| Formula | Symmetry | Functional | Result |
|---|---|---|---|
| BaCaRu2Ge2 | P4mm | DFT-r2SCAN | interband part of Im ε(ω) at a photon energy of 3 eV 9.3; interband part of Im ε(ω) at a photon energy of 5 eV 7.9 |
| Ta2Nb3Mo2 | C2/m | DFT-r2SCAN | interband part of Im ε(ω) at a photon energy of 3 eV 21; interband part of Im ε(ω) at a photon energy of 5 eV 19 |
| CoZn3 | P63/mmc | DFT-r2SCAN | interband part of Im ε(ω) at a photon energy of 0.5 eV 87; interband part of Im ε(ω) at a photon energy of 0.75 eV 46; interband part of Im ε(ω) at a photon energy of 1 eV 63; interband part of Im ε(ω) at a photon energy of 1.25 eV 38; interband part of Im ε(ω) at a photon energy of 1.5 eV 31; interband part of Im ε(ω) at a photon energy of 2 eV 21 |
| Hf2AuC | R-3m | DFT-r2SCAN | interband part of Im ε(ω) at a photon energy of 0.5 eV 28; interband part of Im ε(ω) at a photon energy of 0.75 eV 28; interband part of Im ε(ω) at a photon energy of 1 eV 29; interband part of Im ε(ω) at a photon energy of 1.25 eV 40; interband part of Im ε(ω) at a photon energy of 1.5 eV 27; interband part of Im ε(ω) at a photon energy of 2 eV 13 |
| Nd2MgGe2 | P4/mbm | DFT-r2SCAN | interband part of Im ε(ω) at a photon energy of 0.5 eV 14; interband part of Im ε(ω) at a photon energy of 0.75 eV 18; interband part of Im ε(ω) at a photon energy of 1 eV 15; interband part of Im ε(ω) at a photon energy of 1.25 eV 14; interband part of Im ε(ω) at a photon energy of 1.5 eV 17; interband part of Im ε(ω) at a photon energy of 2 eV 18 |
| YMnCoB2 | I-4m2 | DFT-r2SCAN | interband part of Im ε(ω) at a photon energy of 3 eV 13; interband part of Im ε(ω) at a photon energy of 5 eV 9.1 |
| YMg3Pt2 | Pmc21 | DFT-r2SCAN | interband part of Im ε(ω) at a photon energy of 3 eV 8.5; interband part of Im ε(ω) at a photon energy of 5 eV 5.0 |
| MnFeIrSi | F-43m | DFT-r2SCAN | interband part of Im ε(ω) at a photon energy of 3 eV 20; interband part of Im ε(ω) at a photon energy of 5 eV 11 |
| YNiPd2Ga4 | R-3m | DFT-r2SCAN | interband part of Im ε(ω) at a photon energy of 3 eV 11; interband part of Im ε(ω) at a photon energy of 5 eV 6.6 |
| TaNbW4Mo2 | P-4m2 | DFT-r2SCAN | interband part of Im ε(ω) at a photon energy of 3 eV 23; interband part of Im ε(ω) at a photon energy of 5 eV 24 |
| SrAgIn11 | C2/m | DFT-r2SCAN | interband part of Im ε(ω) at a photon energy of 3 eV 7.3; interband part of Im ε(ω) at a photon energy of 5 eV 1.6 |
| Sr2Rh4GaSn3 | P-4m2 | DFT-r2SCAN | interband part of Im ε(ω) at a photon energy of 3 eV 7.3; interband part of Im ε(ω) at a photon energy of 5 eV 4.5 |